Computed values

With PBEsol + Landauer transport, we obtain for the bcc W(110)/W(110) interface with 7 × 10¹⁴ O atoms/cm² between the two sides (sequence from the lowest layer up, close-packed atomic rows parallel to each other) (remark: the same calculation in r2SCAN missed its lab check on sharp joins of pure metals; an idealized interface) a specific resistance of 0.837 fΩ m², a mean electron reflection probability of 42.7 % and an areal Landauer conductance of 0.5100 ×10¹⁵ S/m². Calculations on the Σ29 (423)[11-2] symmetric tilt grain boundary in fcc Ir with LAK + Landauer transport (remark: the same calculation in r2SCAN missed its lab check) yield a specific resistance of 0.575 fΩ m², a mean electron reflection probability of 52.6 % and an areal Landauer conductance of 0.9143 ×10¹⁵ S/m².